Calculated properties

Task: estimate the HSE06 result for RhNiZn2 in Fm-3m (remark: doubtful: it includes the strain energy of another functional's geometry).
Answer: ΔEf -0.44 eV atom⁻¹

Q: What does MN15 give for 2H-CuAlO2 in P63/mmc?
A: The calculated energy band gap is 5.79 eV.

Task: estimate the rVV10 result for Ge2Sn3S7Se3 in P3m1 (keeping the Ti2Sn3S7Se3 lattice).
Answer: avg. NN distance rNN 2.595 angstrom and average Ge-site bond length (6 nearest neighbors) 2.573 angstrom

Q: What does LDA give for CSi13 in R3m?
A: The calculated energy band gap is 0.00 eV.

Task: estimate the PBEsol result for HfRuIrAl in F-43m (uniaxial strain ε = +1% along [111]).
Answer: mean atomic volume 15.2 A^3/atom

Task: estimate the PBEsol result for CdPd2Cu in Fm-3m.
Answer: ΔEf -0.25 eV atom⁻¹

Q: What does CHGNet 0.3.0 (machine-learned potential) give for AlB3P4 in Cm ((010) biaxial strain, ε∥ = +1.6%, ε⊥ = 0)?
A: The ΔE vs. the undeformed cell is 6.524 meV atom⁻¹ and the ⟨σ∥⟩ (tension positive) is 4.886 GPa.

Task: estimate the AM05 result for MgYZn4 in P6/mmm.
Answer: DOS within ~0.2 eV of EF 0.428 states/eV per atom